Calculated properties

transition-state theory on rev-vdW-DF2//r²SCAN+rVV10 gives the reaction C4H10O3P* + H2 → BuPO3H2 + H* at a full inhibitor layer of butylphosphonic acid (bound by BuPO3H2 + OH* → PC4H10O3* + H2O; 0.7 per nm²) on methylated amorphous SiO2 (a model of SiOCH), with 2.8 Si-CH3 and 1.4 OH per nm² (1.45 nm² cell, gas at 10 Pa) (remark: r2SCAN+rVV10 missed its lab check on layers' densities and losses; one patch of a glass that a learned potential made; the slab may have a lower form) a log10 of the net rate per site in s⁻¹, ignoring competing reactions (150 °C) of -16.3, a log10 of the net rate per site in s⁻¹, ignoring competing reactions (250 °C) of -12.8, a log10 of the net rate per site in s⁻¹, ignoring competing reactions (350 °C) of -10.4 and a log10 of the net rate per site in s⁻¹, ignoring competing reactions (450 °C) of -8.6.